First-principles data

| Compound | Case | Theory | Remark | Silicon 2p3/2 ionisation energy referred to the adsorbate-free surface's vacuum level after calibration against a single measured line [eV] | Si 2p3/2 chemical shift referenced to the substrate's own Si 2p3/2 line [eV] | Initial-state contribution to the Si 2p3/2 core-level shift relative to the substrate peak [eV] | Si 2p3/2 core-level shift from the substrate line (final-state part only) [eV] |
|---|---|---|---|---|---|---|---|
| dried a-SiO$_2$ with strained, exposed Si atoms and 1.4 free OH groups per nm² | surface Si atom (bonded to 4 O, and to O of the adsorbate; 1.5 Å below the adsorbate-free surface's top heavy atom) beside intact adsorbed EtOH, adsorbate coverage of 0.69 per nm² | r2SCAN ΔSCF on r2SCAN+rVV10 geometries | its lab check passed, but had no case like this; one small patch, and a learned potential made the glass; the surface is metastable, as it has a lower form | 109.58 | 0.77 | 0.93 | -0.16 |